* metal-insulator-metal stack (monoclinic HfO2(010), Mo(110) electrodes, O excess of 5.6 atoms/nm²), O atom (bonded to 4 Hf at 2.12 to 2.21 Å; 2.6 Å from the defect's centre; 4.2 Å into the monoclinic HfO2(010) from the electrode's outer plane) at N on O's site (4.5 Å into the monoclinic HfO2(010) from the electrode's outer plane) in a stack: LAK ΔSCF on r²SCAN geometries (remark: atoms' shifts narrowly missed their lab check; one small model of the interface; the oxide's binding energies are probably too high) O 1s CEBE (zero at E_F, scale calibrated to one measured line) 531.11 eV
* clean GaAs(111)A-(2×2) surface, reaction Ga(C2H5)3(g) → Ga(C2H5)2* + C2H5* (dissociative adsorption; Ga(C2H5)2 goes to the As atom and C2H5 to the Ga atom) at two bonded surface atoms (bare Ga and bare As), 1.66 nm² cell: r²SCAN+rVV10 ΔZPE‡ (transition state minus adsorbed state) 0.01 eV, ΔZPE of the transition state relative to the separated reactants 0.00 eV, ZPE shift of the initial-state adsorption energy (before reaction) -0.01 eV, zero-point correction to ΔE_rxn, from the separated reactants to the product 0.03 eV
* protonolysis reaction Co(CH2CHCH2)(CO)3 + CH3CH(CH3)OH → Co(CH3CH(CH3)O)(CO)3 + CH3CHCH2 in the gas phase: transition-state theory with Eckart tunneling on r²SCAN-D4//ωB97X-D3(BJ) (remark: the same calculation in ωB97M-V missed its lab check on rates; needs a change of spin, so may be far slower; another path, which needs no crossing of spins, may set the rate) log10 k_HPL (triplet pathway, T = 100 °C, k in cm³/molecule/s) -32.9, log10 k_HPL (triplet pathway, T = 200 °C, k in cm³/molecule/s) -28.9, log10 k_HPL (triplet pathway, T = 300 °C, k in cm³/molecule/s) -26.3, log10 k_HPL (triplet pathway, T = 400 °C, k in cm³/molecule/s) -24.4
* elementary step *MoI → *Mo + *I on the Si-terminated (110) surface of Mo5Si3: harmonic transition-state theory on rev-vdW-DF2 (remark: this method missed its lab check on barriers) log10 of the forward rate constant in s⁻¹ at 200 °C -0.4, log10 of the forward rate constant in s⁻¹ at 300 °C 1.9, log10 of the forward rate constant in s⁻¹ at 400 °C 3.5, log10 of the backward rate constant in site⁻¹ s⁻¹ at 300 °C and unit coverages 7.1
* TaN (P-6m2), Be_i center: RPBE on r²SCAN geometries (remark: not checked against measurements) solution energy of Be relative to bulk Be 3.12 eV
* the gas-phase protolysis HfI4 + H2O2 → Hf(OOH)I3 + HI: ωB97X-D3(BJ) Hf–I interatomic distance for the bond that reacts in the first reactant 2.64 Å, Hf-I Mayer BO (reacting bond, reactant 1) 1.26, Hirshfeld charge q_Hf in reactant 1 0.39 e, reacting H-O bond distance in reactant 2 0.97 Å, Mayer bond order in reactant 2 of the H–O bond involved in the reaction 0.98
* wurtzite GaN (P6_3mc), Cd_Ga-F_i pair, charge -1, spin 1/2, about C1 symmetry, nucleus: Ga with 4 N at 1.94 to 1.96 Å, 1.96 Å from the atom with the most spin: DD-PBE0 on HSE06 geometries (remark: the isotropic part lacks core polarization) Fermi contact term for ⁶⁹Ga -83.2 MHz, b(⁶⁹Ga) (axial hf term, A∥ = a + 2b) -1.78 MHz
* oxygen vacancy close to the Si(001)–SiO2 interface in structural model 3, 0.9 Å into the Si from interface 1, total charge 0, reaction: among the atoms of Si-Si + NH3, a step that breaks N-H and forms Si-H: HSE06 + transition-state theory with a kT/h prefactor (remark: one path at one site in one model; a more direct path may be much lower; not checked against measurements) log10(k_f/s⁻¹) with zero-point energy correction at 125 °C 9.2, log10(k_f/s⁻¹) with zero-point energy correction at 400 °C 10.9, log10(k_rev/s⁻¹) with zero-point energy correction at 125 °C 3.5, log10(k_rev/s⁻¹) with zero-point energy correction at 400 °C 7.6